isolated nickel adatom on an unsupported 2H-MoS<sub>2</sub> monolayer by r2SCAN+rVV10 -> preferred charge state when the Fermi level lies at the middle of the band gap 0.00 e